r2SCAN run on AlN [P63mc], ordered alloy with S on 1 of 8 N sites, wurtzite structure, neutral Al8N7S cell of symmetry P3m1, in tension along [0001], other stresses relaxed (remark: not checked against measurements; run without spin, though a magnetic state lies lower at the highest stress; earlier instabilities weren't tested) finished: ideal tensile strength (first peak of the true stress) = 30.8 GPa, engineering tensile strain at the peak stress = 12.5 %, change in the ideal tensile strength from the pure host's = -28.0 %
PBEsol run on interstitial H at the Σ5 (310)[001] symmetric tilt grain boundary in bcc Mo, GB coverage: 1 H/(0.31 nm²), loading: tension along the GB normal, T: 0 K, lateral lattice: fixed, bicrystal: 52 sites, min. width: 5.2 Å, GB spacing: 13 Å (remark: not checked against measurements; usually a few % past an instability) finished: ideal tensile strength (the highest normal stress) = 27.6 GPa
RPBE run on BAs [F4̄3m, cubic], tensile axis ∥ [110], all other σij = 0 (remark: the same calculation in r2SCAN missed its lab check) finished: ideal tensile strength (first peak of the true stress) = 29.7 GPa
PBEsol run on GaAs [F4̄3m, cubic], uniaxial tension along [111] superimposed on a constant hydrostatic pressure of 8 GPa, other stress components relaxed, stress and strain relative to the hydrostatic state (remark: not checked against measurements) finished: ideal tensile strength (first peak of the true stress) = 21.7 GPa, engineering tensile strain at the peak stress = 22.5 %
r2SCAN run on Si [Fd3̄m, cubic], periodically ordered alloy containing 1 Al_Si per 16 Si lattice sites, charge-neutral Si₁₅Al cell with F4̄3m symmetry, under [111] uniaxial tensile stress, remaining stresses zero (remark: not checked against measurements; earlier instabilities weren't tested) finished: ideal tensile strength (first peak of the true stress) = 20.3 GPa, engineering tensile strain at the peak stress = 18.8 %, change in the ideal tensile strength from the pure host's = -4.9 %
RPBE run on O at an interstitial site in the Σ3(111)[11̄0] symmetric tilt grain boundary of bcc W, GB coverage: 1 O/(0.17 nm²), loading: tension along the GB normal, T: 0 K, lateral lattice: fixed, bicrystal: 30 sites, min. width: 4.5 Å, GB spacing: 14 Å (remark: not checked against measurements; usually a few % past an instability) finished: ideal tensile strength (the highest normal stress) = 19.0 GPa
r2SCAN run on Al [Fm3̄m, cubic], tensile axis ∥ [100], all other σij = 0 (remark: this method missed its lab check; in r2SCAN an instability sets in before the peak) finished: ideal tensile strength (first peak of the true stress) = 15.3 GPa, ratio of the ideal strength to the Young's modulus = 0.153
PBEsol run on CoSi₂ [Fm3̄m, cubic], CaF2-type, uniaxial tensile stress along [111] superimposed on a fixed hydrostatic pressure of 8 GPa, other stresses relaxed, stress and strain measured from the pressurized state (remark: not checked against measurements; in r2SCAN an instability sets in before the peak) finished: ideal tensile strength (first peak of the true stress) = 39.4 GPa, engineering tensile strain at the peak stress = 30 %
r2SCAN run on BN [F4̄3m, cubic], tensile axis ∥ [111], all other σij = 0 (remark: this method missed its lab check) finished: ideal tensile strength (first peak of the true stress) = 55.7 GPa, ratio of the ideal strength to the Young's modulus = 0.056
RPBE run on Ti [P6₃/mmc, hexagonal], tensile axis ∥ [101̄0], all other σij = 0 (remark: the same calculation in r2SCAN missed its lab check; in r2SCAN the structure is unstable, or nearly so, even before it's strained; sensitive to the electronic smearing; earlier instabilities weren't tested) finished: ideal tensile strength (first peak of the true stress) = 11.2 GPa
PBEsol run on Al₂O₃ [R3̄c, rhombohedral], corundum lattice, stretched along [21̄1̄0] with full lateral and shear relaxation (remark: the same calculation in r2SCAN missed its lab check; in r2SCAN an instability sets in before the peak) finished: ideal tensile strength (first peak of the true stress) = 39.3 GPa
r2SCAN run on Σ3 (111)[1-10] symmetric tilt grain boundary in fcc Rh, bicrystal model of 12 sites under tension normal to the boundary plane, in-plane strain held at zero, 0 K, min. width 2.7 Å, boundary-to-boundary distance 13 Å, 450 eV basis cutoff (remark: not checked against measurements; usually a few % past an instability) finished: ideal tensile strength (the highest normal stress) = 38.5 GPa
r2SCAN run on SiC [F4̄3m, cubic], tensile axis ∥ [100], all other σij = 0 (remark: this method missed its lab check) finished: ideal tensile strength (first peak of the true stress) = 98.4 GPa, ratio of the ideal strength to the Young's modulus = 0.282